Calculated properties

Within r2SCAN molecular dynamics, the recoil ejection of SiH from the surface of Si(111), with one H on each top Si atom (kick along the outward normal to the group SiH as a whole, which has 3 Si-Si bonds to the surface and whose Si lies 1.50 Å below the highest atom, 1.15 nm² cell at 0 K, one trajectory after a recoil of 8.74 eV) is found to have a largest displacement in the slab (as the SiH comes clear) of 0.27 Å.

Within r2SCAN molecular dynamics, the recoil ejection of GeH2 from the surface of Si0.5Ge0.5(100)-(2×1), with one H on each dimer atom, then modified (added HF: 1.6 per nm²) (kick along the outward normal to the group GeH2 as a whole, which has 1 Ge-Ge and 1 Ge-Si bonds to the surface and whose Ge lies 1.34 Å below the highest atom, 1.22 nm² cell at 0 K, one trajectory after a recoil of 5.498 eV) is found to have a largest displacement in the slab (as the GeH2 comes clear) of 0.51 Å.